First-principles data

* monoclinic KNa2PO3S (space group Cm, No. 8): DFT (LDA) (remark: doubtful) directionally averaged hole effective mass (harmonic mean) 3.501 m₀
* trigonal potassium sodium copper selenide (KNaCu2Se2) (space group P-3m1, No. 164): DFT (r2SCAN) directionally averaged hole effective mass (harmonic mean) 0.205 m₀